Simulation summary

When lutetium-site dysprosium (Dy_Lu) in fergusonite lutetium orthoniobate (25% Dy substitution) is calculated with DSH, the computed gap between filled and empty levels is 6.207 eV, the net spin moment of the cell is 5 μB and the largest spin moment on one atom is 4.917 μB.

We ran r2SCAN+D3(BJ)-ATM+SOC on tetragonal CaLa2Zn (space group No. 99) and found that its density of states within about 0.4 eV of the Fermi level is 1.126 states/eV per atom.

We ran r2SCAN meta-GGA on a neutral platinum antisite on the cobalt site (Pt_Co) (next to 2 Co, 6 Ni and 4 Pt) in tetragonal Co3Pt2Ni3 (space group No. 115) (calculated in a cell of 32 atoms) and found that its density of states within about 0.4 eV of the Fermi level is 0.848 states/eV per atom, its spin polarisation near the Fermi level is -65.58 %, its net spin moment of the cell is 35.02 μB and its largest spin moment on one atom is 2.148 μB.

When orthorhombic LaYIrGa (space group No. 38) is calculated with PET-OMat-S (machine-learned potential), the bulk modulus is 75 GPa.

Experiment gives undoped CdI2 (phase not stated) a band gap of 3.1 eV (bulk). We ran HSE06+D3(BJ) on iodine-site chlorine (Cl_I) (site 2 of 5) in trigonal CdI2 (cadmium diiodide) (space group No. 164) (substitution level 1/30) and found that its computed widest gap near the Fermi level is 3.238 eV and its computed gap between filled and empty levels is 3.238 eV.

When zirconium-site hafnium (Hf_Zr) in tetragonal Zr2SnSiTe2 (space group No. 115) (substitution level 1/8) is calculated with HSE06 hybrid DFT, the computed gap between filled and empty levels is 0.000 eV.

We ran WC on the (101) surface of AgCu4 (space group P4/nmm) (10.7 Å film) and found that its density of states within about 0.2 eV of the Fermi level is 0.310 states/eV per atom.

We ran DFT (PBEsol) on a (100) slab of tetragonal Ru5Ir4 (space group No. 139) (film thickness 12.1 Å) and found that its computed band gap is 0.00 eV.